First-principles data

Compound & Case & Theory & Remark & Result \\
\hline
NH$_{2}$/NH-terminated amorphous Si$_{3}$N$_{4}$ (4.3 NH$_{2}$/nm², 4.3 NH/nm²) & reaction [C5H7O2]* + WF6 → F* + [C5H7O2]WF5 at a full inhibitor layer of acetylacetone (enol) (bound by Hacac + NH2* → C5H7O2* + NH3; 3.4 per nm²), less one molecule per cell,, 1.16 nm² cell, gas at 10 Pa & transition-state theory on HSE06-D3(BJ)//r2SCAN+rVV10 & not checked against measurements; from a constrained structure, not a true saddle; its edge-sharing tetrahedra may be unusually reactive; one patch of a glass that a learned potential made; the slab has a lower form; with estimated vibrations & log10 of the rate constant of the reaction from the adsorbed state in s⁻¹ (400 °C) -7.5 \\
clean (0001) facet of Ru & reaction Ta(NMe2)5 → Ta(NMe2)4* + NMe2* (Ta(NMe2)5 = pentakis(dimethylamido)tantalum) at a full inhibitor layer of (dimethylamino)trimethylsilane (bound by SiMe3(NMe2) → SiC5H14N* + ½ H2; 1.9 per nm²), 1.57 nm² cell, gas at 10 Pa & transition-state theory on rev-vdW-DF2//r2SCAN+rVV10 & not checked against measurements; the inhibitors move aside, over an unknown barrier; with estimated vibrations & log10 of the rate constant of the reaction from the adsorbed state in s⁻¹ (250 °C) -15.6 \\
amorphous SiO$_{2}$ surface bearing 4.1 OH groups per nm² & reaction O-[C5H15N2Si]* + HfCl4 → O-HfCl3* + [C5H15N2Si]Cl at a full inhibitor layer of tris(dimethylamino)(methyl)silane (bound by SiMe(NMe2)3 + H* → SiC5H15N2* + C2H7N; 1.4 per nm²), 1.45 nm² cell, gas at 10 Pa & transition-state theory on rev-vdW-DF2//r2SCAN+rVV10 & not checked against measurements; an unconfirmed saddle; one patch of a glass that a learned potential made; other bonds change too; the slab has a lower form; with estimated vibrations & log10 of the rate constant of the reaction from the adsorbed state in s⁻¹ (250 °C) -1.7 \\
amorphous Al$_{2}$O$_{3}$ surface bearing 7.2 OH groups per nm² & reaction butanal → C4H7O* + H* (as an enolate), 1.11 nm² cell, gas at 10 Pa & transition-state theory on HSE06-D3(BJ)//r2SCAN+rVV10 & r2SCAN+rVV10 missed its lab check on sticking probabilities; includes a surface proton's move; one patch of a glass that a learned potential made; the slab has a lower form; with estimated vibrations & log10 of the rate constant of the reaction from the adsorbed state in s⁻¹ (250 °C) 2.3 \\
clean (111) facet of Cu & reaction HfI4 → HfI3* + I* at a full inhibitor layer of acetylacetone (enol) (bound by Hacac → C5H7O2* + ½ H2; 2.7 per nm²), 1.48 nm² cell, gas at 10 Pa & transition-state theory on rev-vdW-DF2//r2SCAN+rVV10 & not checked against measurements; from a constrained structure, not a true saddle; the inhibitors move aside, over an unknown barrier; the rate leaves out the wait in a deeper state, so may be far too fast; the top may be a constrained point on the way into the layer; with estimated vibrations & log10 of the rate constant of the reaction from the adsorbed state in s⁻¹ (250 °C) 8.9 \\
amorphous HfO$_{2}$ surface bearing 6.7 OH groups per nm² & reaction O-[C3H9Si]* + HfI4 → O-HfI3* + [C3H9Si]I at a full inhibitor layer of (dimethylamino)trimethylsilane (bound by SiMe3(NMe2) + H* → SiC3H9* + C2H7N; 2.5 per nm²), less one molecule per cell,, 1.19 nm² cell, gas at 10 Pa & transition-state theory on HSE06-D3(BJ)//r2SCAN+rVV10 & not checked against measurements; one patch of a glass that a learned potential made; with estimated vibrations & log10 of the rate constant of the reaction from the adsorbed state in s⁻¹ (250 °C) -2.1 \\
bare Mo(110) & reaction Ru(EtCp)(NC4H4) → Ru(EtCp)* + NC4H4* (Ru(EtCp)(NC4H4) = (ethylcyclopentadienyl)(pyrrolyl)ruthenium), 1.12 nm² cell, gas at 10 Pa & transition-state theory on rev-vdW-DF2//r2SCAN+rVV10 & this method missed its lab check on sticking probabilities; a higher saddle may lie on the way; the adsorbed molecule has a nearly broken bond & log10 of the rate constant of the reaction from the adsorbed state in s⁻¹ (250 °C) 9.1 \\
clean (110) facet of W & reaction HfCp(NMe2)3 → Hf(C5H5)(NMe2)2* + NMe2* (HfCp(NMe2)3 = (cyclopentadienyl)tris(dimethylamido)hafnium) at a full inhibitor layer of butylamine (bound by BuNH2 → C4H10N* + ½ H2; 6.1 per nm²), less one molecule per cell,, 1.48 nm² cell, gas at 10 Pa & transition-state theory on rev-vdW-DF2//r2SCAN+rVV10 & not checked against measurements; from a constrained structure, not a true saddle; with estimated vibrations & log10 of the rate constant of the reaction from the adsorbed state in s⁻¹ (250 °C) -65.6 \\
clean (100)-oriented TiN surface & reaction MoO2Cl2 → MoO2Cl* + Cl* at a full inhibitor layer of butylphosphonic acid (bound by BuPO3H2 → PC4H10O3* + ½ H2; 5.6 per nm²), less one molecule per cell,, 1.78 nm² cell, gas at 10 Pa & transition-state theory on rev-vdW-DF2//r2SCAN+rVV10 & not checked against measurements; the adsorbed precursor is ionized, so this holds only at about one per cell; with estimated vibrations & log10 of the rate constant of the reaction from the adsorbed state in s⁻¹ (400 °C) 1.8 \\